Crystal  Case  Theory  Remark  Result
Sr$_4$Ti$_3$O$_{10}$:Ca (Ruddlesden-Popper structure, 1 Ca in place of Sr per 2 f.u.)  zero-stress equilibrium, P1 structure, high-symmetry RP parent axes a ≤ b  LDA  not checked against measurements  length of lattice vector a 3.847 Å; b 3.854 Å; c lattice parameter 27.516 Å; volume per formula unit 203.98 Å3; average cation–anion–cation bond angle between linked octahedra 171.8 degrees; largest departure of a unit-cell angle from 90° 0.2 degrees
(Li, Hf) co-doped layered hexagonal GaN with 12.5% Li and 25% Hf on the cation sites, layers held flat  zero pressure, one Ga$_{30}$Hf$_{12}$Li$_6$N$_{48}$ SQS  LDA  not checked against measurements  unit-cell dimension a 3.420 Å; c-axis lattice constant 4.530 Å
perovskite SrTiO3 with 6 Ca for Sr and 6 Zr for Ti in 8 formula units  one quasi-random cell, stress-free, space group P1, pseudocubic axes a ≤ b ≤ c  r2SCAN+rVV10  not checked against measurements  length of lattice vector a 3.971 Å; b 3.976 Å; c lattice parameter 4.005 Å; volume per formula unit 63.23 Å3
Mg/Mo co-doped zinc-blende AlN (6.25% Mg and 2.08% Mo, as fractions of cation sites)  zero pressure, one Al$_{44}$Mg$_3$MoN$_{48}$ SQS  r2SCAN+rVV10  not checked against measurements  unit-cell dimension a 4.393 Å
B1 MgO in which 2 Mg atoms are replaced by Li and 2 O atoms by F, in 16 formula units  lowest arrangement found, stress-free, space group Fmmm, pseudocubic axes a ≤ b ≤ c  r2SCAN+rVV10  not checked against measurements  length of lattice vector a 4.178 Å; b 4.183 Å; c lattice parameter 4.183 Å; volume per formula unit 18.28 Å3
rock salt AlN with Ca on 2.08% of the cation sites and O on 2.08% of the anion sites  stress-free, one quasi-random Al47CaN47O cell  r2SCAN  not checked against measurements  unit-cell dimension a 4.058 Å
(110)-oriented rock-salt MgO/ZnO superlattice  1/1 cation monolayers per period, no external stress, P4/mmm phase, a ≤ b in pseudocubic notation  PBEsol  not checked against measurements  length of lattice vector a 4.244 Å; b 4.244 Å; c lattice parameter 4.235 Å; volume per formula unit 19.07 Å3
Hf$_{0.5}$Zr$_{0.5}$O$_2$:(Ba,Nb) in the polar Pca2₁ phase, on 6.25% and 12.5% of cation sites respectively  zero pressure, one Hf$_{13}$Zr$_{13}$Nb$_4$Ba$_2$O$_{64}$ SQS  r2SCAN+rVV10  not checked against measurements  unit-cell dimension a 5.289 Å; lattice parameter b 5.078 Å; c-axis lattice constant 5.087 Å
Li/P co-doped zinc-blende GaN (12.5% Li and 12.5% P, as fractions of cation sites)  zero pressure, one Ga$_{36}$Li$_6$P$_6$N$_{48}$ SQS  r2SCAN+rVV10  not checked against measurements  unit-cell dimension a 4.434 Å
polar orthorhombic (Pca21) Hf0.5Zr0.5O2 with Eu on 12.5% of the cation sites and compensating vacancies on 3.12% of the O sites  stress-free, one quasi-random Hf14Zr14Eu4O62 cell  r2SCAN+rVV10  not checked against measurements  unit-cell dimension a 5.271 Å; lattice parameter b 5.090 Å; c-axis lattice constant 5.141 Å
(Be, Sn) co-doped layered hexagonal GaN with 25% Be and 25% Sn on the cation sites, layers held flat  zero pressure, one Ga$_{24}$Be$_{12}$Sn$_{12}$N$_{48}$ SQS  LDA  not checked against measurements  unit-cell dimension a 3.250 Å; c-axis lattice constant 4.838 Å
layered hexagonal ZnO with its layers held flat and S on 2.08% of the anion sites  fully relaxed Zn$_{48}$O$_{47}$S supercell  r2SCAN+rVV10  not checked against measurements  unit-cell dimension a 3.422 Å; c-axis lattice constant 4.480 Å
(Zn, W) co-doped layered hexagonal GaN with 6.25% Zn and 2.08% W on the cation sites, layers held flat  zero pressure, one Ga$_{44}$Zn$_3$WN$_{48}$ SQS  LDA  not checked against measurements  unit-cell dimension a 3.284 Å; c-axis lattice constant 4.688 Å
(Zn, Hf) co-doped layered hexagonal Al$_{0.75}$Sc$_{0.25}$N with 8.33% Zn and 8.33% Hf on the cation sites, layers held flat  zero pressure, one Al$_{28}$Sc$_{12}$Hf$_4$Zn$_4$N$_{48}$ SQS  r2SCAN  not checked against measurements  unit-cell dimension a 3.449 Å; c-axis lattice constant 4.349 Å
wurtzite ZnO with Cd on 8.33% of the cation sites  (0001) film at +3% biaxial strain, one quasi-random Zn44Cd4O48 cell  r2SCAN+rVV10  not checked against measurements  unit-cell dimension a 3.354 Å; c-axis lattice constant 5.044 Å
Ga-doped polar orthorhombic Hf$_{0.25}$Zr$_{0.75}$O$_2$ (Pca2₁) with Ga on 6.25% of cation sites and charge-compensating vacancies on 1.56% of O sites  zero pressure, one Zr$_{23}$Hf$_7$Ga$_2$O$_{63}$ SQS  r2SCAN+rVV10  not checked against measurements  unit-cell dimension a 5.252 Å; lattice parameter b 5.040 Å; c-axis lattice constant 5.070 Å